{"formula": "Ti8Mo2NiPt", "sg": "I4/mmm", "case": "biaxially strained by -0.75% in the (100) plane", "xc": "r²SCAN", "cell volume per atom [A^3/atom]": 16}
{"formula": "Ti2VCu", "sg": "P42/mmc", "xc": "r²SCAN+D3(BJ)", "cell volume per atom [A^3/atom]": 14}
{"formula": "TiAuIn2", "sg": "P4/mmm", "case": "-3.6% strain applied along the [001] axis", "xc": "r²SCAN", "cell volume per atom [A^3/atom]": 19}
{"formula": "BiSb3Nb4O16", "sg": "P1", "xc": "r²SCAN", "cell volume per atom [A^3/atom]": 14}
{"formula": "Au2Cu", "sg": "I4/mmm", "xc": "EAM (force field)", "cell volume per atom [A^3/atom]": 15}
{"formula": "Al3CuNi2", "sg": "Imma", "xc": "SevenNet-0 (machine-learned potential)", "cell volume per atom [A^3/atom]": 15}
{"formula": "ZrOSe", "sg": "P4/nmm", "xc": "OFR2", "cell volume per atom [A^3/atom]": 15}
{"formula": "CaGe", "sg": "Cmcm", "case": "biaxially strained by +3% in the (001) plane", "xc": "PBEsol", "cell volume per atom [A^3/atom]": 25}